quartz (silica) [P3₂21], Hᵢ–Zr_{Si} pair, charge 0, spin 1/2, about C1 symmetry, nucleus: O with 2 Si at 1.61 to 1.62 Å, 3.47 Å from the atom with the most spin; DD-PBE0 on HSE06 geometries (remark: this charge is never the stable one); a_iso(¹⁷O) -41.9 MHz; ¹⁷O dipolar hyperfine coupling T (A∥ = a_iso + 2T) -2.05 MHz; ¹⁷O NQCC -5.60 MHz; site spin magnetisation (Voronoi-cell integration) 0.042 electrons